- tetragonal CoNi4Pd3 in P4/mmm: DFT-HSE06 (remark: doubtful: the cell isn't fully relaxed) formation energy -0.16 eV per atom
- cubic FeGaMnPt in F-43m, on the lattice of MnFeNiGa: BLYP electronic DOS in a window of about ±0.2 eV centered on the Fermi energy 0.599 states/eV per atom, average v_F 1.918 10⁵ m/s, spin polarization near the Fermi level 75.61 %, largest single-site spin moment (m_max) 2.872 μB
- trigonal ordered Ge0.75Si0.25 in P3m1: DFT-r2SCAN unit cell dimension a 3.959 Å, length of lattice vector c 13.01 Å, crystal density 4.627 g/cm^3, average nearest-neighbor distance ⟨d_NN⟩ 2.422 Å
- tetragonal AgZn3Zr4 in P4/mmm: DFT-PBEsol elastic stiffness coefficient c33 137.8 GPa, elastic stiffness coefficient c44 64.27 GPa, VRH Poisson's ratio 0.360, aggregate compressional wave velocity V_P 4.683 km s⁻¹, transverse elastic wave velocity in the polycrystal 2.192 km s⁻¹, θ_D^el 279.0 K
- orthorhombic O3Y2 in Pbcn, at 10 GPa: DFT-PBEsol ε(0) 17.7; vs experimental value: O3Y2 (Ia-3) at ambient pressure: static permittivity = 15 (approximate value)
- orthorhombic AlAs2In4Sb3 in Imm2, on the lattice of Ga4AlSb3As2: DFT-r2SCAN average nearest-neighbor distance ⟨d_NN⟩ 2.518 Å, average In-site bond length (4 nearest neighbors) 2.596 Å
- triclinic BrI3Nb2O2 in P1: DD-r2SCANH calculated band-gap energy 1.96 eV
- tetragonal AgCuZr2 in P4/mmm: SOGGA electronic DOS in a window of about ±0.2 eV centered on the Fermi energy 0.935 states/eV per atom, average v_F 4.429 10⁵ m/s, shear modulus (VRH average) 45.02 GPa, Hill Young's modulus E_H 120.2 GPa, elastic stiffness coefficient c11 158.8 GPa, elastic stiffness coefficient c12 87.69 GPa